Compound, Space group, System, Method, Remark, Result
bixbyite yttrium oxide, -, "Ca_Y–Hf_Y pair, minimum-energy configuration at every charge state", HSE06, not checked against measurements, "charge-state +1 relaxation volume, Fermi level pinned to the valence band edge -4.4 Å^3; V_rel (q = +1, E_F = CBM) 0.2 Å^3"
oxidation of the Si–Ge bond in the SiGe cluster model Si(GeH3)(OH)2-GeH3 by H2O2 in aqueous solution, -, "with 4 extra water molecules treated explicitly, 1 mol L⁻¹ etchant, oxidation via a multistep mechanism", ωB97M-V/SMD//B3LYP-D4, this method missed its lab check; the change with temperature is unreliable; ωB97M-V's barriers for Ge and SiGe are far above those from measured etch rates, "overall free-energy barrier ΔG‡ (80 °C, largest climb from the reactants or any earlier minimum) 96.4 kJ/mol; base-10 logarithm of the per-bond Eyring rate in s⁻¹ at 80 °C and an etchant concentration of 1 mol L⁻¹ -1.4"
CH3CHOH on Ir(111) in the presence of preadsorbed EtCp (1.9 ligands/nm²), -, slab cell with a surface area of 1.61 nm², rev-vdW-DF2, -, total net Bader charge summed over the adsorbate atoms -0.14 e; adsorption-induced work function change -0.02 eV; wavenumber of the stiffest harmonic adsorbate mode 3359 1/cm
amorphous SiO2 with 4.1 OH per nm², -, "reaction O-Si(NCO)3* + H2O → O-Si(NCO)2(OH)* + HNCO (co-reactant's ligand exchange; following O-H* + Si(NCO)4 → O-Si(NCO)3* + HNCO; the grafted Si is bonded to one O of the surface), 1.45 nm² cell", r2SCAN+rVV10, one patch of a glass that a learned potential made, "post-reaction HOMO level of the slab relative to E_vac (any gaseous by-product removed) -8.06 eV; position of the reacted slab's lowest empty electronic state relative to E_vac after release of any product gas -1.75 eV; μ_after − μ_before for the surface in this step (per cell, outward component, without any gaseous product) 0.22 e Å"
reaction [Al(CH3)2Cl]2(g) + 1/3 [CuI]3(g) → Cu(s) + Al(CH3)2I(g) + Al(CH3)Cl2(g) + CH3(g), -, -, r2SCAN+rVV10//rev-vdW-DF2, "this method missed its lab check, putting depositions too far uphill", "reaction energy without zero-point or thermal corrections 2.14 eV; free energy of reaction, ΔG_r, at 200 °C and a partial pressure of 1 bar for each gas 0.70 eV; free energy of reaction, ΔG_r, at 300 °C and a partial pressure of 1 bar for each gas 0.43 eV; free energy of reaction, ΔG_r, at 400 °C and a partial pressure of 1 bar for each gas 0.17 eV"
rock-salt magnesium oxide, -, "Na_Mg–H_i pair, charge -1, spin 1/2, about C3v symmetry, nucleus: O with 1 H at 1.95 Å, 5 Mg at 1.98 to 2.17 Å and 1 Na at 2.30 Å, 1.95 Å from the atom with the most spin, mean of 3 alike", HSE06, this charge is never the stable one, atomic p spin population ρ_p (PAW sphere) 0.090 electrons
Ir interstitial in a-La2O3, -, mean over the most stable site of each cell, r2SCAN+rVV10 on r2SCAN geometries, not checked against measurements; a learned potential made the glass; charge or spin leaves the guest in some cells; an electronic state is unsure, charge-state transition level (0/-1) referenced to the VBM 2.56 eV
Al vacancy near the Si3N4/polar-Al0.25Ga0.75N interfaces, -, "3.2 Å deep in Al0.25Ga0.75N, measured from interface 1 (metal-polar (0001) face of Al0.25Ga0.75N against Si3N4), 4 N neighbours", HSE06, one site in one model; the defect moves or rebonds away from this site; this method missed its lab check, isotropic 14N hyperfine parameter at the most spin-polarized atom in charge state -1 18.1 MHz
B3-type ZnO:Al with cation-site occupancies of 4.17% Al and 2.08% compensating vacancies, -, "unstressed, disorder represented by a single Zn45Al2O48 quasirandom cell", PBEsol, -, unit-cell parameter a 4.537 angstrom
InGaZnO4, P2/m, "interstitial O next to interstitial O, with its cations ordered, net spin 1 μB at charge -1 and 0 μB at charge -2", r2SCAN, one charge is never the lowest (negative U); the pair isn't bound at some charges; such values missed their lab check, "Franck–Condon energy E_FC in final charge state -1, from the ground-state geometry of initial charge state -2 0.75 eV; S (q = -1, from the q = -2 geometry) 32; effective vibrational energy ħΩ of the charge -1 state along the -1/-2 configuration coordinate 17 meV; Franck–Condon energy E_FC in final charge state -2, from the ground-state geometry of initial charge state -1 1.03 eV; S (q = -2, from the q = -1 geometry) 44; effective vibrational energy ħΩ of the charge -2 state along the -1/-2 configuration coordinate 19 meV"
H-terminated Si(111) (one H per top Si atom) with 3.5 HCl per nm² adsorbed, -, "reaction HCl(g) → HCl(surface, split or whole), 1.15 nm² slab cell", rev-vdW-DF2//r2SCAN+rVV10, "r2SCAN+rVV10 missed its lab check on metals; a rebuilt layer, which a real surface needn't reach", interval-averaged reaction energy (coverage from 2.6/nm² to the current coverage) -0.77 eV
a-InGaZnO (In:Ga:Zn = 1:3:6), -, "O atom (bonded to 3 Ga; 3.33 Å from the defect) at interstitial H (charge -1; as a hydroxyl; nearest metals Ga at 2.5 Å, Zn at 2.5 Å, In at 3.0 Å, In at 3.0 Å and Ga at 3.0 Å)", r2SCAN, "not checked against measurements; a learned potential made the glass; it may ionize in a larger cell; metals trap two of the electrons, and in HSE06 such forms are almost never as stable as charge +1; without the cell's charged background, about 0.2 eV higher per unit of positive charge; with the core hole its sign may differ", O 1s BE shift (initial state only) vs. mean O BE of the defect-free film 0.40 eV; initial-state O 1s core-level binding energy shift relative to the same atom in the defect-free structure 0.04 eV
β-Si3N4(0001) with surface densities of 6.0 nm⁻² for NH2 and 6.0 nm⁻² for NH, -, "band of the symmetric N-H stretch of NH2 bonded to Hf (one mode per cell) at the reacting site before the step N-HfCl2(NH2)* + NH3 → N-HfCl(NH2)2* + HCl (earlier: HfCl4 binds at N-H and loses Cl as HCl, then NH3 replaces the grafted group's Cl with NH2, releasing HCl), 1.5 nm² per periodic cell", rev-vdW-DF2, -, mean bond distance of the stretching bonds 1.026 angstrom
OH⁻-mediated Ge–Si bond scission in the SiGe model cluster Ge(SiH3)(OH)2-SiH3 in water, -, "plus 4 explicit H2O, etchant conc. 1 M, proceeding associatively", ωB97M-V/SMD//B3LYP-D4, this method missed its lab check, "Gibbs energy change ΔG for forming the prereaction complex from the separated reactants at 25 °C 2.7 kJ/mol; G(TS1) − G(separated reactants) for Ge–O bond formation with H transfer at 25 °C 26.2 kJ/mol; ΔG for forming the first intermediate, an adduct, from the separate reactants at 25 °C 14.6 kJ/mol; relative free energy of TS2 at 25 °C (Ge-Si cleavage, separated reactants taken as zero) 70.6 kJ/mol; Gibbs energy of the 2nd intermediate with respect to the infinitely separated reactants at 25 °C (bond ruptured, new group attached to the centre) 63.5 kJ/mol; Gibbs energy ΔG of transition state 3 (hydrogen transfer step) with respect to infinitely separated reactants at 25 °C 70.5 kJ/mol"
Ga-Zn-O in the amorphous phase (Ga:Zn at. ratio 5:1), -, "Ga atom (with a share of the trapped electrons; neighbours O at 1.86, 1.90 and 1.95 Å; nearest metal Ga at 2.46 Å; 1.48 Å from the defect) at an O vacancy with one H 2.1 Å away (charge -1; as H on metal; the missing O was bonded to 3 Ga; the metals nearest to the vacant site are Ga at 1.5 Å, Ga at 1.7 Å, Ga at 2.5 Å, Ga at 3.5 Å and Zn at 3.5 Å)", LAK ΔSCF on r2SCAN geometries, "not checked against measurements; a learned potential made the glass; metals trap two of the electrons; without the cell's charged background, about 0.2 eV higher per unit of positive charge", ΔBE(Ga 2p) relative to the Ga mean in the defect-free film -0.61 eV
carbon on the silicon site near the interface of nitrided SiO2 on 4H-SiC(11-20), -, "3.7 Å into the 4H-SiC from interface 1, at a site bonded to 4 C, Fermi level at the VBM of 4H-SiC, against graphite and Si", r2SCAN, one site in one model; not checked against measurements, formation energy (q = +1) 4.24 eV; formation energy (q = 0) 4.16 eV; formation energy (q = -1) 6.77 eV; formation energy (q = -2) 9.80 eV